DFT results

- Na$_5$InO$_4$ (sodium indium oxide) in Pmmn, #59, (010) facet, d$_{slab}$ = 15.2 Å: LDA (remark: doubtful: it includes the strain energy of another functional's geometry) surface energy 0.81 J/m²
- Au-Ga-Sn compound Au$_2$GaSn$_2$ in Cmc2$_1$, #36, (010) facet, d$_{slab}$ = 13.0 Å: HSE06 work function 4.22 eV
- Cd3 Mg2 S3 Se2 in R3m, #160: PET-MAD-S 1.6+D3(BJ) (machine-learned potential) shear modulus (Hill average) 17.20 GPa, Young's modulus (Hill average) 46.79 GPa, elastic constant C11 83.02 GPa, elastic constant C12 43.83 GPa, elastic constant C13 38.79 GPa, elastic constant C33 94.64 GPa
- C4 Hf4 N1 Zr1 in R3m, #160: r2SCAN density of states within about 0.4 eV of the Fermi level 0.140 states/eV per atom